DFT results

* h-boron nitride, C_B, at the measured lattice, charge 0, spin 1/2, about C3v symmetry, nucleus: B with 3 N at 1.44 Å, 4.34 Å from the atom with the most spin, mean of 3 alike: PBEsol on HSE06 geometries ¹¹B Fermi contact term A_iso 0.17 MHz, axial part b of the boron-11 hyperfine tensor (where A∥ = a + 2b) -0.52 MHz, boron-11 quadrupole coupling constant (QCC) 3.39 MHz, net spin within the atom's Voronoi cell 0.010 electrons
* low quartz (silicon dioxide), B_Si–H_i pair, charge -1, spin 1/2, about C1 symmetry, nucleus: B with 4 O at 1.46 to 1.47 Å, part of the defect, 2.69 Å from the atom with the most spin: r2SCAN on HSE06 geometries (remark: this charge is never the stable one; in a test radical the isotropic part was over 25% off the all-electron value) ¹¹B Fermi contact term A_iso -1.13 MHz, axial part b of the boron-11 hyperfine tensor (where A∥ = a + 2b) 1.11 MHz
* 4H-silicon carbide, B_Si–C_i pair, 4H polytype, charge 0, spin 1/2, on the hexagonal site of Si, about Cs symmetry, nucleus: B with 3 C at 1.46 to 1.58 Å, part of the defect, 1.46 Å from the atom with the most spin: r2SCAN on HSE06 geometries (remark: in a test radical the isotropic part was over 25% off the all-electron value) ¹¹B Fermi contact term A_iso -26.9 MHz, axial part b of the boron-11 hyperfine tensor (where A∥ = a + 2b) -1.58 MHz